Calculated properties

compound  space group  functional  result
InGaBi$_2$  P3m1, #156  WC  average DOS within approximately ±0.2 eV of the Fermi level 0.088 states/eV per atom
MnGeO$_4$  Cmmm, #65  MACE-MPA-0 (machine-learned potential)  Voigt–Reuss–Hill shear modulus 107.9 GPa; Young's modulus E in the Hill approximation 270.0 GPa